Calculated properties

Q: What does r2SCAN with semicore states give for an O atom (bonded to 1 Ga and 2 Zn at 1.82 to 1.90 Å) in amorphous InGaZnO4 quenched at 3 K/ps (pristine, quenched model 2) (remark: such values missed their lab check; a learned potential made the glass)?
A: The quadrupole coupling C_Q of ¹⁷O is 3.52 MHz.